Simulation summary

[SevenNet-0 (machine-learned potential)] RuPdPt6Ge4 [Pm]: volume = 15.6 Å³/atom